## reaction of adsorbed H2 with adsorbed O to give adsorbed OH and adsorbed H on the (110) surface of RuAl terminated by both Al and Ru
rev-vdW-DF2 results
remark: DFT didn't follow the whole path
breaking H–H bond length in the transition state: 1.11 Å
d(H–O) at the transition state for the incipient bond: 1.28 Å
absolute value of the transition-state imaginary frequency, frozen slab: 1431 cm^-1
total net Bader charge of the adsorbed species in the TS geometry: -1.29 e
E_ZPE(TS) − E_ZPE(IS): -0.07 eV

## H2* → 2 H* over hfac-covered Ru(0001) at an hfac density of 1.9 nm⁻², 1.59 nm² cell, hfac: hexafluoroacetylacetonate
rev-vdW-DF2 results
breaking H–H bond length in the transition state: 1.25 Å
absolute value of the transition-state imaginary frequency, frozen slab: 807 cm^-1
total net Bader charge of the adsorbed species in the TS geometry: -0.08 e
E_ZPE(TS) − E_ZPE(IS): -0.09 eV